Calculated properties

rutile titanium(IV) oxide, Co atom occupying a Ti lattice site, net spin 1 μB at charge 0 and 2 μB at charge -1, in a metastable form at charge -1 | HISS (remark: the same atoms are lower as another defect; a lower electronic state was found; depends on the cell's size; the host also self-traps holes; such values missed their lab check) | vertical valence-band-to-defect transition energy, initial charge 0: 2.09 eV
amorphous In-Ga oxide (In:Ga = 3:1), O atom (bonded to 2 In and 1 Ga; 2.88 Å from the defect) at an O vacancy (charge +2; the missing O was bonded to 4 In; nearest metals In at 2.5 Å, In at 2.6 Å, In at 2.7 Å, In at 2.8 Å and Ga at 2.9 Å) | HSE06 on r²SCAN geometries (remark: such values missed their lab check; a learned potential made the glass) | ¹⁷O quadrupole coupling constant (C_Q): 6.26 MHz